## Ir3Zn7 [#12]
r²SCAN results
per-atom electron population of the occupied Ir(5d) states: 8.6
occupied Ir 5d band centre relative to EF: -2.71 eV
per-atom electron population of the occupied Zn(3d) states: 10
occupied Zn 3d band centre relative to EF: -7.70 eV

## NiPdF5 [P-1]
r2SCAN+U results
average Bader charge of Ni: 1.51 e
average Bader charge of Pd: 1.62 e
average Bader charge of F: -0.63 e